{"formula": "bare Mo(110) surface", "case": "reaction MoO2Cl2 → MoOCl2* + O* at a full inhibitor layer of N,N-dimethylaniline (bound by PhNMe2 → C8H10N* + ½ H2; 2.0 per nm²), 1.54 nm² slab cell, gas phase at 10 Pa", "xc": "transition-state theory on r2SCAN+rVV10", "remark": "not checked against measurements; an unconfirmed saddle; the product can fall back, so it assumes a further step that takes 1 s; with estimated vibrations", "lg(r_net / s⁻¹) per site, competing pathways excluded, T = 250 °C": -5.3, "lg(r_net / s⁻¹) per site, competing pathways excluded, T = 400 °C": -4.1, "lg(r_net / s⁻¹) per site, competing pathways excluded, T = 550 °C": -3.4}
{"formula": "bare Ru(0001) surface", "case": "reaction HfCp(NMe2)3 → Hf(C5H5)(NMe2)2* + NMe2* (HfCp(NMe2)3 = (cyclopentadienyl)tris(dimethylamido)hafnium) at a full inhibitor layer of acetylacetone (enol) (bound by Hacac → C5H7O2* + ½ H2; 2.5 per nm²), 1.57 nm² slab cell, gas phase at 10 Pa", "xc": "transition-state theory on rev-vdW-DF2//r2SCAN+rVV10", "remark": "not checked against measurements; an unconfirmed saddle; the inhibitors move aside, over an unknown barrier; with estimated vibrations", "lg(r_net / s⁻¹) per site, competing pathways excluded, T = 150 °C": -29.4, "lg(r_net / s⁻¹) per site, competing pathways excluded, T = 250 °C": -25.1, "lg(r_net / s⁻¹) per site, competing pathways excluded, T = 350 °C": -22.3}
{"formula": "amorphous WO₃ with an OH density of 4.1 nm⁻², as a model of native W oxide", "case": "reaction OH* + Hacac → acac* + H2O (Hacac = acetylacetone (enol)), 1.46 nm² slab cell, gas phase at 10 Pa", "xc": "transition-state theory on HSE06-D3(BJ)//r2SCAN+rVV10", "remark": "r2SCAN+rVV10 missed its lab check on sticking probabilities; one patch of a glass that a learned potential made; other bonds change too; with estimated vibrations", "lg(r_net / s⁻¹) per site, competing pathways excluded, T = 150 °C": -5.4, "lg(r_net / s⁻¹) per site, competing pathways excluded, T = 250 °C": -4.7, "lg(r_net / s⁻¹) per site, competing pathways excluded, T = 350 °C": -4.2, "lg(r_net / s⁻¹) per site, competing pathways excluded, T = 450 °C": -3.8}
{"formula": "amorphous Al₂O₃ surface bearing 7.2 OH groups per nm²", "case": "reaction [C4H4N]* + MoO2Cl2 → Cl* + [C4H4N]MoO2Cl at a full inhibitor layer of pyrrole (bound by pyrrole + OH* → C4H4N* + H2O; 2.7 per nm²), less one molecule per cell,, 1.11 nm² slab cell, gas phase at 10 Pa", "xc": "transition-state theory on HSE06-D3(BJ)//r2SCAN+rVV10", "remark": "not checked against measurements; from a constrained structure, not a true saddle; one patch of a glass that a learned potential made; the slab has a lower form; with estimated vibrations", "lg(r_net / s⁻¹) per site, competing pathways excluded, T = 250 °C": -2.6, "lg(r_net / s⁻¹) per site, competing pathways excluded, T = 400 °C": -2.1, "lg(r_net / s⁻¹) per site, competing pathways excluded, T = 550 °C": -1.7}
{"formula": "bare W(110) surface", "case": "reaction [C2H3O2]* + Hf(OtBu)4 → OtBu* + [C2H3O2]Hf(OtBu)3* (Hf(OtBu)4 = tetrakis(tert-butoxo)hafnium) at a full inhibitor layer of acetic acid (bound by AcOH → C2H3O2* + ½ H2; 7.4 per nm²), 1.48 nm² slab cell, gas phase at 10 Pa", "xc": "transition-state theory on r2SCAN+rVV10", "remark": "not checked against measurements; a surface atom is drawn up, over an unknown barrier; from a constrained structure, not a true saddle; the final products' energy is unknown; with estimated vibrations", "lg(r_net / s⁻¹) per site, competing pathways excluded, T = 150 °C": -97.3, "lg(r_net / s⁻¹) per site, competing pathways excluded, T = 250 °C": -80.1, "lg(r_net / s⁻¹) per site, competing pathways excluded, T = 350 °C": -68.4}
{"formula": "amorphous HfO₂ surface bearing 6.7 OH groups per nm²", "case": "reaction aniline → aniline* (which only swaps a proton with the surface), 1.19 nm² slab cell, gas phase at 10 Pa", "xc": "transition-state theory on HSE06-D3(BJ)//r2SCAN+rVV10", "remark": "r2SCAN+rVV10 missed its lab check on sticking probabilities; one patch of a glass that a learned potential made; other bonds change too; the product can fall back, so it assumes a further step that takes 1 s; the saddle may be that of another motion; the step only swaps a proton, and leaves the molecule whole; with estimated vibrations", "lg(r_net / s⁻¹) per site, competing pathways excluded, T = 150 °C": -0.2, "lg(r_net / s⁻¹) per site, competing pathways excluded, T = 250 °C": 0.1, "lg(r_net / s⁻¹) per site, competing pathways excluded, T = 350 °C": -2.0, "lg(r_net / s⁻¹) per site, competing pathways excluded, T = 450 °C": -3.7}
{"formula": "amorphous Si₃N₄ surface with 4.3 NH₂ nm⁻² and 4.3 NH nm⁻²", "case": "reaction N-H* + Hf(MeCp)2Me(OMe) → N-Hf(MeCp)2Me* + MeOH (Hf(MeCp)2Me(OMe) = methoxo(methyl)bis(methylcyclopentadienyl)hafnium), 1.16 nm² slab cell, gas phase at 10 Pa", "xc": "transition-state theory on HSE06-D3(BJ)//r2SCAN+rVV10", "remark": "r2SCAN+rVV10 missed its lab check on sticking probabilities; its edge-sharing tetrahedra may be unusually reactive; one patch of a glass that a learned potential made; the slab has a lower form", "lg(r_net / s⁻¹) per site, competing pathways excluded, T = 150 °C": -2.4, "lg(r_net / s⁻¹) per site, competing pathways excluded, T = 250 °C": -2.9, "lg(r_net / s⁻¹) per site, competing pathways excluded, T = 350 °C": -3.3, "lg(r_net / s⁻¹) per site, competing pathways excluded, T = 450 °C": -3.5}
{"formula": "amorphous Ta2O5 with 4.7 OH per nm²", "case": "reaction O-H* + MoO2(acac)2 → O-MoO2(acac)* + Hacac (MoO2(acac)2 = bis(acetylacetonato)dioxomolybdenum), 1.27 nm² cell, gas at 10 Pa", "xc": "transition-state theory on optB88-vdW//r2SCAN+rVV10", "remark": "r2SCAN+rVV10 missed its lab check on sticking probabilities; a higher saddle may lie on the way; a lower path may exist; one patch of a glass that a learned potential made; the slab has a lower form", "lg(r_net / s⁻¹) per site, competing pathways excluded, T = 150 °C": 4.2, "lg(r_net / s⁻¹) per site, competing pathways excluded, T = 250 °C": 4.1, "lg(r_net / s⁻¹) per site, competing pathways excluded, T = 350 °C": 4.1, "lg(r_net / s⁻¹) per site, competing pathways excluded, T = 450 °C": 4.0}
{"formula": "pristine (100) surface of TiN", "case": "reaction Ru(EtCp)(dmpd) → Ru(dmpd)* + EtCp* (Ru(EtCp)(dmpd) = (2,4-dimethylpentadienyl)(ethylcyclopentadienyl)ruthenium) at a full inhibitor layer of pyridine (bound by pyridine → C5H4N* + ½ H2; 4.5 per nm²), 1.78 nm² slab cell, gas phase at 10 Pa", "xc": "transition-state theory on optB88-vdW//r2SCAN+rVV10", "remark": "not checked against measurements; from a constrained structure, not a true saddle; the final products' energy is unknown; with estimated vibrations", "lg(r_net / s⁻¹) per site, competing pathways excluded, T = 150 °C": -84.6, "lg(r_net / s⁻¹) per site, competing pathways excluded, T = 250 °C": -68.6, "lg(r_net / s⁻¹) per site, competing pathways excluded, T = 350 °C": -57.8}
{"formula": "bare Cu(111) surface", "case": "reaction MoO2Cl2 → MoO2Cl* + Cl* at a full inhibitor layer of acetylacetone (enol) (bound by Hacac → C5H7O2* + ½ H2; 2.7 per nm²), 1.48 nm² slab cell, gas phase at 10 Pa", "xc": "transition-state theory on rev-vdW-DF2//r2SCAN+rVV10", "remark": "not checked against measurements; from a constrained structure, not a true saddle; the adsorbed precursor is ionized, so this holds only at about one per cell; the inhibitors move aside, over an unknown barrier; the product can fall back, so it assumes a further step that takes 1 s; the top may be a constrained point on the way into the layer; with estimated vibrations", "lg(r_net / s⁻¹) per site, competing pathways excluded, T = 250 °C": -0.8, "lg(r_net / s⁻¹) per site, competing pathways excluded, T = 400 °C": -3.5, "lg(r_net / s⁻¹) per site, competing pathways excluded, T = 550 °C": -5.2}
{"formula": "buckled-dimer p(2×2) phase of the clean (100) face of germanium", "case": "reaction BCl3 → BCl2* + Cl*, 1.28 nm² slab cell, gas phase at 10 Pa", "xc": "transition-state theory on optB88-vdW//r2SCAN+rVV10", "remark": "r2SCAN+rVV10 missed its lab check on sticking probabilities; a by-product's leaving isn't counted; a lower path may exist; no saddle was found; the adsorbed molecule has a nearly broken bond; the product can fall back, so it assumes a further step that takes 1 s", "lg(r_net / s⁻¹) per site, competing pathways excluded, T = 150 °C": 1.1, "lg(r_net / s⁻¹) per site, competing pathways excluded, T = 250 °C": -1.3, "lg(r_net / s⁻¹) per site, competing pathways excluded, T = 350 °C": -3.0, "lg(r_net / s⁻¹) per site, competing pathways excluded, T = 450 °C": -4.1}
{"formula": "OH-covered Cu₂O(100) (5.6 bridging OH per nm²), a model for native Cu oxide", "case": "reaction Ru(chd)(CO)3 → C9H7O3Ru* + H* (by C-H scission; Ru(chd)(CO)3 = tricarbonyl(1,3-cyclohexadiene)ruthenium), 1.43 nm² slab cell, gas phase at 10 Pa", "xc": "transition-state theory on optB88-vdW//r2SCAN+rVV10", "remark": "r2SCAN+rVV10 missed its lab check on sticking probabilities; a by-product's leaving isn't counted; a lower path may exist; the product can fall back, so it assumes a further step that takes 1 s; with estimated vibrations", "lg(r_net / s⁻¹) per site, competing pathways excluded, T = 150 °C": -15.9, "lg(r_net / s⁻¹) per site, competing pathways excluded, T = 250 °C": -13.3, "lg(r_net / s⁻¹) per site, competing pathways excluded, T = 350 °C": -13.1, "lg(r_net / s⁻¹) per site, competing pathways excluded, T = 450 °C": -13.3}
{"formula": "amorphous SiO₂ surface bearing 4.1 OH groups per nm²", "case": "reaction O-H* + Si2H6 → O-SiH2(SiH3)* + H2, 1.45 nm² slab cell, gas phase at 10 Pa", "xc": "transition-state theory on rev-vdW-DF2//r2SCAN+rVV10", "remark": "this method missed its lab check on sticking probabilities; one patch of a glass that a learned potential made; the slab has a lower form", "lg(r_net / s⁻¹) per site, competing pathways excluded, T = 150 °C": -11.8, "lg(r_net / s⁻¹) per site, competing pathways excluded, T = 250 °C": -9.7, "lg(r_net / s⁻¹) per site, competing pathways excluded, T = 350 °C": -8.2, "lg(r_net / s⁻¹) per site, competing pathways excluded, T = 450 °C": -7.1}
{"formula": "amorphous InGaZnO₄ surface bearing 6.9 OH groups per nm²", "case": "reaction MoO2Cl2 → MoO2Cl* + Cl* at a full inhibitor layer of aniline (bound by aniline + OH* → C6H6N* + H2O; 4.3 per nm²), less one molecule per cell,, 1.16 nm² slab cell, gas phase at 10 Pa", "xc": "transition-state theory on optB88-vdW//r2SCAN+rVV10", "remark": "not checked against measurements; one patch of a glass that a learned potential made; the product can fall back, so it assumes a further step that takes 1 s; the slab has a lower form; with estimated vibrations", "lg(r_net / s⁻¹) per site, competing pathways excluded, T = 250 °C": -8.2, "lg(r_net / s⁻¹) per site, competing pathways excluded, T = 400 °C": -9.3, "lg(r_net / s⁻¹) per site, competing pathways excluded, T = 550 °C": -10.0}
{"formula": "bare Co(0001) surface", "case": "reaction Hf(NMe2)4 → C8H23HfN4* + H* (by C-H scission; Hf(NMe2)4 = tetrakis(dimethylamido)hafnium) at a full inhibitor layer of aniline (bound by aniline → C6H6N* + ½ H2; 2.0 per nm²), 1.47 nm² slab cell, gas phase at 10 Pa", "xc": "transition-state theory on rev-vdW-DF2//r2SCAN+rVV10", "remark": "not checked against measurements; an unconfirmed saddle; assumes that the H is carried off; the inhibitors move aside, over an unknown barrier; with estimated vibrations", "lg(r_net / s⁻¹) per site, competing pathways excluded, T = 150 °C": -3.1, "lg(r_net / s⁻¹) per site, competing pathways excluded, T = 250 °C": -3.5, "lg(r_net / s⁻¹) per site, competing pathways excluded, T = 350 °C": -3.8}
{"formula": "AlN(0001), with NH2 on three in four of the top Al atoms and NH3 on the rest, carrying the product of N-H* + Mo(NtBu)2(NMe2)2 → N-Mo(NtBu)2(NMe2)* + HNMe2", "case": "reaction Mo(NtBu)2(NMe2)* + H2 → MoH(NtBu)(NHtBu)(NMe2)*, 1.00 nm² cell, gas at 10 Pa", "xc": "transition-state theory on ωB97M-V//r2SCAN+rVV10", "remark": "not checked against measurements; the polar slab has an unscreened field; the precursor's own reaction is doubtful; the product can fall back, so it assumes a further step that takes 1 s; with estimated vibrations", "lg(r_net / s⁻¹) per site, competing pathways excluded, T = 150 °C": -21.8, "lg(r_net / s⁻¹) per site, competing pathways excluded, T = 250 °C": -18.0, "lg(r_net / s⁻¹) per site, competing pathways excluded, T = 350 °C": -17.0, "lg(r_net / s⁻¹) per site, competing pathways excluded, T = 450 °C": -16.2}
{"formula": "amorphous MoO₃, OH coverage 4.1 nm⁻² (native MoOx model)", "case": "reaction MoOF4 → MoOF3* + F*, 1.46 nm² slab cell, gas phase at 10 Pa", "xc": "transition-state theory on r2SCAN+rVV10", "remark": "this method missed its lab check on sticking probabilities; from a constrained structure, not a true saddle; one patch of a glass that a learned potential made; the product can fall back, so it assumes a further step that takes 1 s; with estimated vibrations", "lg(r_net / s⁻¹) per site, competing pathways excluded, T = 150 °C": -4.4, "lg(r_net / s⁻¹) per site, competing pathways excluded, T = 250 °C": -6.0, "lg(r_net / s⁻¹) per site, competing pathways excluded, T = 350 °C": -7.1, "lg(r_net / s⁻¹) per site, competing pathways excluded, T = 450 °C": -7.9}
{"formula": "hydroxylated monoclinic ZrO₂(1̄11) with 4.5 bridging OH nm⁻²", "case": "reaction O-H* + Ru(EtCp)2 → O-Ru(EtCp)* + EtCpH (Ru(EtCp)2 = bis(ethylcyclopentadienyl)ruthenium) at a full inhibitor layer of trimethoxy(propyl)silane (bound by Si(nPr)(OMe)3 + H* → SiC5H13O2* + CH4O; 2.3 per nm²), 1.33 nm² slab cell, gas phase at 10 Pa", "xc": "transition-state theory on optB88-vdW//r2SCAN+rVV10", "remark": "not checked against measurements; from a constrained structure, not a true saddle; the final products' energy is unknown; with estimated vibrations", "lg(r_net / s⁻¹) per site, competing pathways excluded, T = 150 °C": -48.4, "lg(r_net / s⁻¹) per site, competing pathways excluded, T = 250 °C": -39.5, "lg(r_net / s⁻¹) per site, competing pathways excluded, T = 350 °C": -33.5}